Computed values

1. hydroxylated monoclinic ZrO2(001), with 7.5 bridging OH per nm², surface Zr atom (bonded to 6 O, and to O of the adsorbate; 1.0 Å below the adsorbate-free surface's top heavy atom) beside the adsorbed product of the step O-H* + AlMe2(OiPr) → O-AlMe(OiPr)* + CH4, coverage 0.93 per nm²: PBEsol ΔSCF on r2SCAN+rVV10 geometries (remark: its lab check passed, but had no case like this; its calibration, in a metal, may not carry over; the product may have lower forms; less sure for a transition metal in a compound) E_B(Zr 3d5/2) (adsorbate-free surface E_vac = 0, calibrated to one experimental line) 186.17 eV